Calculated properties

We ran LAK on r2SCAN geometries on a Ga atom (bonded to 4 O; 3.61 Å from the defect) at an O vacancy holding two H (charge +2; as one H on metal and a hydroxyl; the missing O was bonded to 2 In and 2 Ga; nearest metals Ga at 1.8 Å, In at 2.0 Å, Ga at 2.4 Å, In at 2.6 Å and In at 3.7 Å) in amorphous InGaZnO4 (cooled at 270 K/ps) (remark: such values missed their lab check; a learned potential made the glass) and found that its ⁷¹Ga C_Q is 18.2 MHz. We ran r2SCAN+rVV10 on the etch step *AlCl2 + *Cl → AlCl3(g) (the Al is an adatom, and takes Cl from the terrace) on NiAl(110) with 1.1 Cl per nm² on the terrace (cell area 0.92 nm²) and found that its zero-point correction to the activation barrier is -0.01 eV and its ZPE(separated products) − ZPE(reactants) is -0.01 eV.